[r2SCAN+rVV10 fit to orders] CsCrBr3 (space group Cmcm): width of the magnon spectrum from mapping the energies of magnetic orders onto a spin model = 34 meV, θCW (fit to energies of magnetic configurations) = -231 K, spin-wave velocity (total-energy mapping) = 14.9 km s⁻¹
[LDA against the same mixture] ZnBe5N4 (space group P3m1, #156), compare: mixture: E(compound) − E(competing-phase mixture) in DFT-LDA = 57 meV per atom
[PBE] Ho2Tl (space group P63/mmc): E_form = -0.3 eV atom⁻¹
[r2SCAN] V2Ir6B (space group Fm-3m, #225): E_form = -0.4 eV atom⁻¹